First-principles data

In5GaAs2Sb4 (P3m1) by PET-OMat-S (machine-learned potential) → lowest zone-center optical phonon frequency (negative if imaginary) 21.33 cm⁻¹
ZrNbWPd (Immm, orthorhombic), uniaxial strain ∥ [010]: +1% by r²SCAN → cell parameter a 3.397 angstrom, unit cell dimension b 4.565 angstrom, c-axis length 17.96 angstrom, theoretical density 11.31 g/cc, average distance from each atom to its closest neighbor 2.795 angstrom, minimum first-shell distance around Pd 2.780 angstrom
LiOsF6 (P312) by GGA-PBEsol (remark: doubtful) → conduction-band effective mass 6.67 m0
Ba3BeN2S (P4/mmm, tetragonal) by r²SCAN → formation energy -1.16 eV per atom
Zr2Pt2AlSb (I-42d, tetragonal), with the lattice vectors of Zr2Ni2AlSb by GGA-PBEsol (remark: without LO-TO splitting) → highest optical phonon frequency at Γ 368 cm⁻¹
ordered TaSi1.5Ge0.5C2 (R3m, rhombohedral), at p = 6 GPa by HISS → calculated band-gap energy 0.00 eV
stannite Cu2HgSiTe4 (I-42m) by GGA-PBEsol → elastic stiffness constant C44 31.53 GPa, νH 0.322, longitudinal wave speed cL in a polycrystal 3.626 km/s, transverse sound velocity vt of the polycrystalline aggregate 1.857 km/s, ΘD (elastic) 205.5 K
ordered Cd0.25Zn0.75Te (P-4m2, tetragonal) by r2SCAN+D4 → static εr 10.5
MgInAlSe3S (P1, triclinic) by PET-OMAD-S (machine-learned potential) → transverse sound velocity vt of the polycrystalline aggregate 1.968 km/s, ΘD (elastic) 221.0 K
ordered Sc0.5Al0.5N (P3m1, trigonal) by r²SCAN → cell volume per atom 12.4 Å^3/atom
Cu2ZnSiS2Te2 (C2, monoclinic), +1.5% (001) biaxial strain by HSE → calculated band-gap energy 1.76 eV
Mg4ZnSe5 (R3m), at 1.5 GPa by r²SCAN → ΔV/V0 -2.689 %